Calculated properties

crystal & system & functional & remark & mean lattice strain Δa/a on cell relaxation [%] & solute lattice expansion coefficient (linear strain per solute number density) [Å^3] & calculated strain-only band gap change ΔE$_{g}$ on doping [eV] \\
\hline
manganese-doped SiGe (F-43m) with a dopant concentration of 7.3×10²⁰ atoms/cm³ (3.12% of the germanium replaced) & ordered alloy, periodic array of neutral dopants, at the undoped r2SCAN lattice & DFT (r2SCAN) & not checked against measurements & 0.044 & 0.60 & 0.002 \\
zinc-doped 3C-SiC (F-43m) with [Zn_C] = 7.6×10²⁰ cm⁻³ (1.56% of that sublattice) & periodic array of neutral dopants, at the undoped r2SCAN lattice & DFT (r2SCAN) & not checked against measurements & 0.381 & 5.04 & 0.007 \\